{"compound": "cubic BiLiPd2", "space_group": "Fm-3m", "method": "PET-OMAD-S (machine-learned potential)", "remark": "without LO-TO splitting", "highest-frequency Γ mode without LO–TO splitting [cm^-1]": 308}
{"compound": "tetragonal Fe4STe3", "space_group": "I4mm", "system": "pressure: 12 GPa", "method": "LDA", "computed E_gap [eV]": 0.00}
{"compound": "Sc2Pb", "space_group": "P63/mmc", "method": "SCAN", "electronic DOS in a window of about ±0.2 eV centered on the Fermi energy [states/eV per atom]": 1.557}
{"compound": "trigonal AlMnVC", "space_group": "P3m1", "system": "P3m1-ordered, unlike-pair fraction 17%", "method": "PBE", "electronic DOS in a window of about ±0.4 eV centered on the Fermi energy [states/eV per atom]": 0.662, "spin polarization around the Fermi energy [%]": 0.80, "largest single-site spin moment (m_max) [Bohr magnetons]": 2.112, "relative energy E_rel (reference: P-6m2 ordering) [meV/atom]": -9.241}
{"compound": "CdZn4Se5", "space_group": "I-4m2", "system": "+2.4% biaxial strain in the (001) plane", "method": "PET-MAD-S 1.6 (machine-learned potential)", "average volume per atom [Å³ per atom]": 24.3}
{"compound": "monoclinic CrLaKO3", "space_group": "C2", "system": "+2.4% (001) biaxial strain", "method": "CHGNet 0.3.0 (machine-learned potential)", "ΔE vs. the undeformed cell [meV/atom]": 7.991, "average in-plane stress (σ_xx + σ_yy)/2 (tensile > 0) [GPa]": 3.318}
{"compound": "Sr2ZrRuO6", "space_group": "I4/m", "system": "+0.8% uniaxial strain along [001]", "method": "MACE-MPA-0 (machine-learned potential)", "ΔE vs. the undeformed cell [meV/atom]": 0.607, "uniaxial stress σ (positive in tension) [GPa]": 1.790}
{"compound": "tetragonal Ga5P4As", "space_group": "I-4m2", "method": "LAK", "E_form [eV per atom]": -0.56}